Simulation summary

NbC/InGaAs2(001) stack; r2SCAN with HSE06 band edges (remark: this method failed a lab check: a barrier's change between two contacts on one III–V crystal; this method failed a lab check: a barrier's change between two nitrides or other such compounds on Si or Ge); electron barrier -0.06 eV; hole barrier 0.58 eV